Computed values

crystal; symmetry; theory; result
V2Rh2Pd; P4/mbm, #127; r²SCAN; "shortest V–Rh bond length 2.46 Å; closest Pd–Pd contact distance 2.78 Å"
Ti5Zn2Ga5; C2/m; r²SCAN; "Drude plasma frequency 2.18 eV; RMS Fermi velocity 2.48 ×10⁵ m/s; figure of merit ρ0λ 28.2 ×10⁻¹⁶ Ω m²; min. plasma freq. 1.66 eV; Drude plasma energy (maximum over directions) 2.81 eV; ρλ along the most favorable axis 18.9 ×10⁻¹⁶ Ω m²"
Ba3Zn4; Cmcm, #63; r²SCAN; "imaginary dielectric function ε2 (interband only) at 3 eV 7.4; imaginary dielectric function ε2 (interband only) at 5 eV 3.7"
YMg4Ir; Pmma; r²SCAN; ρ × λ (worst axis) 34.1 ×10⁻¹⁶ Ω m²
ThPu2O6; P-3m1, #164; r²SCAN; "Pu spin moment magnitude (with SOC) 3.56 μ_B; total spin magnetic moment with spin-orbit coupling 7.69 μB per formula unit"
PbNb2O6; R3, #146; r²SCAN; "mean Bader basin volume V_Bader of Pb 23.6 Å³; mean Bader basin volume V_Bader of Nb 9.1 Å³; mean Bader basin volume V_Bader of O 13.6 Å³"
BeSiAsP; I2_12_12_1, #24; r²SCAN; "mean net atomic charge of Be from Bader analysis 1.59 e; mean net atomic charge of Si from Bader analysis 1.79 e; mean net atomic charge of As from Bader analysis -1.52 e; mean net atomic charge of P from Bader analysis -1.85 e"
Sr3Pt2Ga3; Cmcm; r²SCAN; E_f -0.79 eV/atom